Computed values

otherwise H-saturated Si(001)(2×1), reaction SiH3* + H* → SiH2* + H2(g) (elimination from an adsorbed fragment; the group's H leaves with the other site's H, and its Si atom bonds to that site) at neighbouring atoms of two dimers in one row (Si-SiH3 and Si-H), 2.36 nm² cell | rev-vdW-DF2//r2SCAN+rVV10 (remark: not checked against measurements) | activation barrier: 2.97 eV | barrier for the back reaction of the adsorbed products: 1.90 eV
SiMe3(NEt2) adsorbed on TiN(111), with a full layer of NH in the places of the next N, coverage 1.08 per nm², intact | r2SCAN+rVV10 (remark: an idealized termination) | smallest interatomic distance between non-bonded adsorbate H and surface H atoms: 2.03 Å
amorphous HfO₂/monolayer WSe₂ stack, Se atom (bonded to 3 W at 2.50 to 2.55 Å; 3.1 Å from the defect's centre; 1.7 Å into the monolayer WSe2 from the interface) at a Se vacancy (charge -1; spin moment 1 μB; 1.6 Å into the monolayer WSe2 from the interface) in a stack | HSE06 on HSE06+D3(BJ) geometries (remark: one small model of the interface) | Se IAO charge (ground state): -0.15 e
a-InGaZnO₄ at a low density of 4.75 g/cm³, In atom (bonded to 6 O; to 5 O without the defect; 3.99 Å from the defect) at interstitial H (charge -1; as H on metal; nearest metals Zn at 1.7 Å, In at 2.2 Å, In at 2.2 Å, Ga at 2.9 Å and In at 3.3 Å) | LAK on r2SCAN geometries (remark: such values missed their lab check, which had only other elements; a learned potential made the glass; usually not the lowest form at this charge; includes a lasting rearrangement of the glass) | ¹¹⁵In quadrupolar coupling constant C_Q: 281 MHz
freestanding Hf₀.₅Zr₀.₅O₂ membrane with (011) faces and 8 cation layers, derived from the monoclinic P21/c polymorph, Hf and Zr in alternate planes, at +1.5% biaxial strain, bare | r2SCAN+rVV10 (remark: not checked against measurements) | mean nearest-neighbor cation–anion distance in cation layer 7 from the face with higher E_vac: 2.129 Å | mean nearest-neighbor cation–anion distance in cation layer 8 from the face with higher E_vac: 2.071 Å
anatase TiO2 with 1 Sc for Ti and 1 interstitial H in 8 formula units, lowest arrangement found, stress-free, space group Cm, the ideal anatase cell's axes a ≤ b | r2SCAN+rVV10 (remark: not checked against measurements; from finite fields, so perhaps 2-3% low) | high-frequency dielectric constant along a: 5.81 | bb component of the electronic dielectric tensor: 5.46 | ε^∞_cc: 5.33
the reaction Mo((CH3)3CN)2(N(CH3)2)N* → Mo((CH3)3CN)2N* + N(CH3)2* on Mo/N-terminated β-Mo2N(001) | harmonic transition-state theory on RPBE//rev-vdW-DF2 (remark: the program warned about an electronic state) | log10 of the forward rate coefficient in s⁻¹ at 200 °C: 7.7 | log10 of the forward rate coefficient in s⁻¹ at 300 °C: 8.7 | log10 of the forward rate coefficient in s⁻¹ at 400 °C: 9.5 | log10 kb (s⁻¹ per site, unit coverages) at 300 °C: 8.9
compacted amorphous SiO₂, one N2 molecule, at one cell's lowest site, centred 2.56 Å from the nearest atom of the undisturbed glass, closest contact N to O 2.74 Å, at rest | r2SCAN+rVV10 (remark: the glass is a bond-switching model) | guest harm. vib. freq. (highest, glass fixed): 2490 cm⁻¹ | 2nd highest harmonic normal-mode frequency of the gas species with the glass network fixed: 200 cm⁻¹ | 3rd highest harmonic vibrational wavenumber of the guest in the rigid glass: 190 cm⁻¹ | 4th highest harmonic frequency of the guest (host atoms fixed): 170 cm⁻¹ | 5th highest harmonic frequency of the guest (host atoms fixed): 150 cm⁻¹ | 6th highest harmonic frequency of the guest (host atoms fixed): 70 cm⁻¹